| Crystal | Space group | Functional | Result | experiment |
|---|---|---|---|---|
| YAg3Cl6 | C2/m | DFT-r2SCAN | heat of formation -1.42 eV per atom | - |
| Cu2SiSe3 | Imm2 | r²SCAN+rVV10 | ρ_calc 5.31 g cm⁻³; ΔE vs. competing phases 25 meV atom⁻¹; cohesion energy 3.87 eV per atom; electronic density of states at the Fermi level N(EF) 0.05 per eV per atom | Cu2SiSe3 (β, monoclinic, Cc): density = 5.15 g/cm³ |